First-principles data

## In2Au2Sn [P21/m], (010) surface, 9.4 Å film
BEEF-vdW results
remark: doubtful: it includes the strain energy of another functional's geometry
surface energy: 0.45 J/m2

## TiNiZnIn [F-43m], (110) surface, 8.7 Å film
DFT (LDA) results
remark: doubtful: it includes the strain energy of another functional's geometry
surface energy: 1.47 J/m2

## Cs4RuO4 [I4/m], (100) surface, 17.0 Å film
r2SCAN+D3(BJ) results
remark: not the ground state; doubtful: it includes the strain energy of another functional's geometry
surface energy: 0.47 J/m2

## FeCo3Pd2 [P3m1], (11-20) surface, 7.8 Å film
PET-OMat-S (machine-learned potential) results
surface energy: 1.87 J/m2

## PbO2 [I4/m], (110) surface, 15.9 Å film
rSCAN results
remark: doubtful: it includes the strain energy of another functional's geometry
surface energy: 0.51 J/m2

## NbCoP [Pnma], (010) surface, 5.4 Å film
DFT-PBEsol results
surface energy: 2.88 J/m2

## Sm2O3 [P-3m1], (0001) surface, 5.8 Å film
PET-OMat-S (machine-learned potential) results
surface energy: 0.77 J/m2

## Ru4Ni [Immm], (010) surface, 5.5 Å film
hybrid DFT (HSE06) results
remark: doubtful: it includes the strain energy of another functional's geometry
surface energy: 3.30 J/m2

## barium chromate [Cmcm], (001) surface, 11.9 Å film
LDA+U results
remark: doubtful: it includes the strain energy of another functional's geometry
surface energy: 0.34 J/m2

## lithium oxide [P42/mnm], (101) surface, 12.4 Å film
HISS results
remark: doubtful: it includes the strain energy of another functional's geometry
surface energy: 0.91 J/m2

## silver cadmium iodide [I-42m], (101) surface, 17.0 Å film
hybrid DFT (HSE06) results
surface energy: 0.07 J/m2

## Hf4ZnGa [P4/mcc], (101) surface, 4.0 Å film
rev-vdW-DF2 results
remark: doubtful: it includes the strain energy of another functional's geometry
surface energy: 1.97 J/m2

## In2GaTe2Se [Imm2], (100) surface, 6.3 Å film
PET-OMAD-S (machine-learned potential) results
surface energy: 0.41 J/m2

## GaAl3P3As [P3m1], (11-20) surface, 5.8 Å film
DFT (LDA) results
remark: doubtful: it includes the strain energy of another functional's geometry
surface energy: 0.98 J/m2

## Pd3AgCu2 [P-3m1], (10-10) surface, 4.7 Å film
DFT (LDA) results
remark: doubtful: it includes the strain energy of another functional's geometry
surface energy: 2.16 J/m2

## Mg2AuAg [Fm-3m], (110) surface, 11.5 Å film
DFT (LDA) results
remark: doubtful: it includes the strain energy of another functional's geometry
surface energy: 1.21 J/m2

## Ag2SnTe3 [Cmc21], (100) surface, 6.7 Å film
DFT (r2SCAN) results
surface energy: 0.16 J/m2

## Mg2HfZn3 [P4/mmm], (110) surface, 8.9 Å film
hybrid DFT (HSE06) results
remark: doubtful: it includes the strain energy of another functional's geometry
surface energy: 1.07 J/m2

## RbCuCl3 [I4/mmm], (100) surface, 13.6 Å film
DFT (LDA) results
remark: doubtful: it includes the strain energy of another functional's geometry
surface energy: 0.32 J/m2

## MgIrP [P21/c], (010) surface, 7.7 Å film
DFT (r2SCAN) results
surface energy: 1.44 J/m2

## In3Al2Sb5 [Imm2], (100) surface, 9.0 Å film
DFT-PBEsol results
surface energy: 0.50 J/m2

## Y5Ir4In [P4/mmm], (110) surface, 7.1 Å film
DFT (r2SCAN) results
surface energy: 1.30 J/m2

## TiRu2Ge [Fm-3m], (110) surface, 10.6 Å film
PET-OMAD-S (machine-learned potential) results
surface energy: 2.37 J/m2

## CsO3Br [R3m], (11-20) surface, 16.1 Å film
MACE-MPA-0 (machine-learned potential) results
surface energy: 0.17 J/m2